At the DFT-PBEsol level, Cs2TaSCl5 (I4mm) shows a low-frequency dielectric constant of 7.

At the DFT-PBEsol level, Ruddlesden–Popper Ba<sub>3</sub>Hf<sub>2</sub>S<sub>7</sub> (I4/mmm) shows a formation energy from the elements of -2.0 eV per atom.

At the LAK level, trigonal Ba<sub>2</sub>CdO<sub>3</sub> (P-3m1) shows an atomic volume of 19 Å3/atom.

According to DFT-r2SCAN, orthorhombic RhPt<sub>2</sub>Cu (Pmmm) has an electronic DOS in a window of about ±0.2 eV centered on the Fermi energy of 1.218 states/eV per atom, a mean Fermi speed of 2.736 10⁵ m/s, a Voigt–Reuss–Hill shear modulus of 83.17 GPa, a Hill Young's modulus E<sub>H</sub> of 224.1 GPa, a Hill-averaged Poisson ratio of 0.347 and a longitudinal acoustic velocity (polycrystalline average) of 4.651 km/s.